Simulation summary

* HgCaO2 (R-3m): r²SCAN, quasi-harmonic to first order mean linear thermal expansion at 300 K by r2SCAN 9.0 10⁻⁶/K, mean linear thermal expansion from 300 to 1000 K by r2SCAN 10.3 10⁻⁶/K, mean Grüneisen parameter at 300 K by r2SCAN 0.90, thermal pressure coefficient at 300 K by r2SCAN 1.80 MPa/K
* CaLaCu2O4 (I4/mmm): r²SCAN, from the optical spectrum plasma energy of the free electrons 3.68 eV
* IrMgSbS3 (P21): r2SCAN electronic permittivity by r2SCAN 11.36
* Nb3Bi3TeO14 (R3): r2SCAN density 6.66 g/cm³, energy above competing phases 120 meV/atom, cohesive energy 5.25 eV/atom
* MgSc3B4N2 (R-3m), spin-orbit: if heavy: r2SCAN phonon-limited resistivity at 300 K along the best direction in r2SCAN, with any correction for spin-orbit coupling 19.05 μΩ cm, ratio of the highest to the lowest resistivity by direction in r2SCAN, with any correction for spin-orbit coupling 1.86, phonon-limited resistivity at 77 K by Ziman's formula in r2SCAN, with any correction for spin-orbit coupling 0.70 μΩ cm, rise of the phonon-limited resistivity with temperature at 300 K 0.556 % per K, Drude lifetime of the electrons at 300 K in r2SCAN, with any correction for spin-orbit coupling 20.5 fs, plasma energy in r2SCAN, with any correction for spin-orbit coupling 3.25 eV
* Hf2MgLuN4 (Imma), wavelength: 633, thickness: 10: PBEsol contrast of the reflectance between polarisations at 633 nm 3 points, mean absorption of a small sphere in water from 400 to 700 nm 4.5 μm² per μm³, mean absorption of a small sphere in water from 700 to 1350 nm 30.0 μm² per μm³, mean ε2 of the transitions between bands from 800 to 2500 nm 1.0
* Ga2Se5 (I4/m): HSE06+D3 calculated least direct gap 2.39 eV, calculated band gap with spin-orbit coupling 2.26 eV, density 5.52 g/cm³, energy above competing phases 44 meV/atom
* Li3BaYCd2Sb4 (P21/m), temperature: 300: Boltzmann equation in PET-MAD, on a structure that the potential relaxed and DFT didn't share of the lattice thermal conductivity that is tunnelling between modes at 300 K by the Boltzmann equation in a learned potential 16.41 %, share of the heat-carrying phonons' scattering that is by four-phonon collisions at 300 K by the Boltzmann equation in a learned potential 17.8 %, free path beyond which half of the heat is carried at 300 K by the Boltzmann equation in a learned potential 22.1 nm, lattice thermal conductivity along a at 300 K by the Boltzmann equation in a learned potential 1.22 W/(m K), lattice thermal conductivity along b at 300 K by the Boltzmann equation in a learned potential 1.33 W/(m K), lattice thermal conductivity along c at 300 K by the Boltzmann equation in a learned potential 0.94 W/(m K)